Computed values

When a Ti atom (bonded to 5 N at 1.91 to 2.09 Å; 2.1 Å from the defect's centre; 0.4 Å into the electrode from the electrode's outer plane) at an O vacancy (1.6 Å into the monoclinic HfO2(010) from the electrode's outer plane) in a stack of metal-insulator-metal stack of monoclinic (010) HfO2 with (001) TiN electrodes and an additional oxygen dose of 7.5 × 10¹⁴ atoms/cm² is calculated with r2SCAN ΔSCF (remark: atoms' shifts narrowly missed their lab check; one small model of the interface; a lower structure may be missing), the core-level Ti 2p binding-energy shift (relative to the same atom without the defect) is -0.46 eV.
We ran r2SCAN ΔSCF on Al on the Ti site in anatase (O2Ti) (charge -1, atom: Ti with 6 O at 1.87 to 2.00 Å, 3.7 Å from the defect) (remark: such values missed their lab check, which had only other elements) and found that its core-level Ti 2p binding-energy shift (relative to the perfect crystal) is -0.13 eV, its initial-state part of the Ti 2p shift (relative to the perfect crystal) is -0.17 eV and its final-state (screening) part of the Ti 2p shift (relative to the perfect crystal) is 0.04 eV.
When a Ti atom (bonded to 5 N at 2.07 to 2.14 Å; 2.2 Å from the defect's centre; 2.3 Å into the electrode from the electrode's outer plane that the polarization points away from) at an N vacancy (3.5 Å into the electrode from the electrode's outer plane that the polarization points towards) in a stack of orthorhombic Hf0.5Zr0.5O2 between TiN(111) electrodes is calculated with LAK ΔSCF on r2SCAN geometries (remark: atoms' shifts narrowly missed their lab check; one small model of the interface; the stack's own moments are left out), the core-level Ti 2p binding-energy shift (relative to the same atom without the defect) is -0.28 eV.
When a Ti atom (bonded to 5 N at 1.96 to 2.16 Å and 1 O at 2.16 Å; bonded to the added O; 2.2 Å into the electrode from the electrode's outer plane) at O on N's site (4.3 Å into the electrode from the electrode's outer plane) in a stack of metal-insulator-metal stack of monoclinic (010) ZrO2 with (001) TiN electrodes and an additional oxygen dose of 5.5 × 10¹⁴ atoms/cm² is calculated with LAK ΔSCF on r2SCAN geometries (remark: atoms' shifts narrowly missed their lab check; one small model of the interface), the core-level Ti 2p binding-energy shift (relative to the same atom without the defect) is 0.11 eV.